- copper aluminium ditelluride (CuAlTe2) (space group #160): PBE cell volume per atom 29.0 Å³/atom